Computed values

| formula | symmetry | system | functional | result | experiment |
|---|---|---|---|---|---|
| ordered SnS1.25Te0.75 | #8 | +3% biaxial strain in the (100) plane, other dimensions held | PBE+D3(BJ) | average nearest-neighbor distance 2.713 Å; minimum first-shell distance around S 2.613 Å; maximum first-shell bond length around sulfur 2.715 Å | - |
| ordered PtCoSi0.5Sn1.5 | #6 | on the lattice of Pt2Co2SiGe3 | DFT-PBEsol | average nearest-neighbor distance 2.341 Å; average distance from the Sn site to its first coordination shell 2.559 Å | - |
| rock-salt ScN | - | - | DFT-r2SCAN | average nearest-neighbor distance 2.254 Å; a 4.508 Å; average distance from the Sc site to its 6 nearest neighbors 2.254 Å | a = 4.505 Å (NaCl type) |
| PtNi3SiGe3 | #6 | +1.6% biaxial strain in the (001) plane, other dimensions held | DFT-PBEsol | average nearest-neighbor distance 2.371 Å; minimum first-shell distance around Ni 2.334 Å; maximum first-shell bond length around nickel 2.902 Å | - |
| Zn2TiSnO6 | #146 | +1.5% uniaxial strain along [0001], other dimensions held | DFT-PBEsol | average nearest-neighbor distance 1.959 Å; minimum first-shell distance around Zn 1.971 Å; maximum first-shell bond length around zinc 2.239 Å | - |
| TiFePt2Ni4 | Pmmm | on the lattice of MnFePt2Ni4 | DFT (LDA) | average nearest-neighbor distance 2.527 Å; average distance from the Ti site to its 12 nearest neighbors 2.563 Å | - |
| CoNi3GeSi3 | #6 | +4.5% shear strain between [100] and [010] | DFT-PBEsol | average nearest-neighbor distance 2.261 Å; minimum first-shell distance around Si 2.244 Å; maximum first-shell bond length around silicon 2.692 Å | - |
| MoReS3Se | #156 | +3% biaxial strain in the (0001) plane, other dimensions held | PBE+D3(BJ) | average nearest-neighbor distance 2.430 Å; minimum first-shell distance around Re 2.373 Å; maximum first-shell bond length around rhenium 2.572 Å | - |
| In5AlAs6 | #156 | on the lattice of In5AlP6 | DFT-PBE | average nearest-neighbor distance 2.528 Å; average distance from the As site to its 4 nearest neighbors 2.548 Å | - |
| LiBi8InTe14 | #10 | -4.5% uniaxial strain along [010], other dimensions held | PBE+D3(BJ) | average nearest-neighbor distance 3.011 Å; minimum first-shell distance around Bi 3.006 Å; maximum first-shell bond length around bismuth 3.265 Å | - |
| CuCdO2 | #129 | on the lattice of CuZnO2 | DFT-PBEsol | average nearest-neighbor distance 2.056 Å; average distance from the Cd site to its 4 nearest neighbors 2.159 Å | - |
| KMgSb | #129 | on the lattice of KMgBi | DFT-r2SCAN | average nearest-neighbor distance 3.196 Å; average distance from the Sb site to its 4 nearest neighbors 2.947 Å | - |
| LaBi2O4Cl | #123 | +0.75% shear strain between [110] and [001] | DFT-PBEsol | average nearest-neighbor distance 2.409 Å; minimum first-shell distance around La 2.474 Å; maximum first-shell bond length around lanthanum 2.477 Å | - |
| WTiO4 | #31 | +3.6% shear strain between [010] and [001] | DFT-PBE | average nearest-neighbor distance 1.945 Å; minimum first-shell distance around O 1.890 Å; maximum first-shell bond length around oxygen 2.198 Å | - |
| MoIrGe2 | P21 | -2.4% biaxial strain in the (001) plane, other dimensions held | DFT-r2SCAN | average nearest-neighbor distance 2.455 Å; minimum first-shell distance around Mo 2.473 Å; maximum first-shell bond length around molybdenum 3.085 Å | - |
| YAlO3 | Imma | +2% biaxial strain in the (001) plane, other dimensions held | DFT-PBEsol | average nearest-neighbor distance 1.979 Å; minimum first-shell distance around Al 1.906 Å; maximum first-shell bond length around aluminum 1.954 Å | - |
| SrPbPI | #25 | on the lattice of BaPbPI | DFT-PBE | average nearest-neighbor distance 2.938 Å; average distance from the Sr site to its 4 nearest neighbors 3.119 Å | - |
| Sn2O | #141 | on the lattice of Sn2N | DFT-PBEsol | average nearest-neighbor distance 2.324 Å; average distance from the O site to its 6 nearest neighbors 2.461 Å | - |
| Rb2GeSe3 | #12 | +3% biaxial strain in the (001) plane, other dimensions held | DFT-PBEsol | average nearest-neighbor distance 2.711 Å; minimum first-shell distance around Ge 2.312 Å; maximum first-shell bond length around germanium 2.444 Å | - |
| NbZn2 | #227 | on the lattice of ZrZn2 | DFT-r2SCAN | average nearest-neighbor distance 2.745 Å; average distance from the Nb site to its 16 nearest neighbors 3.078 Å | - |
| YInN2 | #123 | +2% biaxial strain in the (001) plane, other dimensions held | DFT-PBEsol | average nearest-neighbor distance 2.385 Å; minimum first-shell distance around N 2.385 Å; maximum first-shell bond length around nitrogen 2.432 Å | - |
| ordered TaAs0.5P0.5 | #44 | +1.5% shear strain between [010] and [100] | DFT-PBE | average nearest-neighbor distance 2.551 Å; minimum first-shell distance around P 2.530 Å; maximum first-shell bond length around phosphorus 2.583 Å | - |
| WMoGe2Si2 | Cmmm | +2.25% shear strain between [100] and [010] | DFT-PBE | average nearest-neighbor distance 2.635 Å; minimum first-shell distance around Mo 2.641 Å; maximum first-shell bond length around molybdenum 2.740 Å | - |
| rock-salt LaN | Fm-3m | +4.5% shear strain between [110] and [001] | DFT-r2SCAN | average nearest-neighbor distance 2.650 Å; minimum first-shell distance around N 2.650 Å; maximum first-shell bond length around nitrogen 2.651 Å | - |